Computed values

At the r2SCAN with HSE06 band edges level, interstitial H in Be2Ge2AsP3 (C2) shows a (+/-) thermodynamic transition level above the valence band edge of 1.11 eV and a (+/-) thermodynamic transition level below the conduction band edge of 0.37 eV.
At the DFT-HSE06 level, an arsenic-on-aluminum antisite in K₃Al₂As₃ (P2₁/m) shows a (2+/+) thermodynamic transition level above the valence band edge of 0.29 eV, a (2+/+) thermodynamic transition level below the conduction band edge of 1.80 eV, a (+/0) thermodynamic transition level above the valence band edge of 0.54 eV, a (+/0) thermodynamic transition level below the conduction band edge of 1.55 eV, a (0/2-) thermodynamic transition level above the valence band edge of 1.31 eV and a (0/2-) thermodynamic transition level below the conduction band edge of 0.78 eV.
At the DD-RSH-CAM level, a sulfur-on-indium antisite in Bi₄In₂S₉ (P3̄c1) shows a (+/-) thermodynamic transition level above the valence band edge of 0.64 eV and a (+/-) thermodynamic transition level below the conduction band edge of 0.60 eV.
At the r2SCAN+rVV10 with HSE06 band edges level, tin on the indium site in Ag₂InGaSe₄ (I4̄) shows a (+/0) thermodynamic transition level above the valence band edge of 1.17 eV and a (+/0) thermodynamic transition level below the conduction band edge of 0.02 eV.